Simulation summary

Formula  System  Theory  Bader charge of Hf (ground state) [e]  Change in the Bader charge of Hf (from the perfect crystal) [e]
monoclinic HfO₂  As replacing O, charge -1, on the O site with 3 Hf at 2.04 to 2.14 Å, atom: Hf with 6 O at 2.05 to 2.35 Å and 1 As at 2.44 Å, 2.4 Å from the defect  DFT-r2SCAN  2.43  -0.22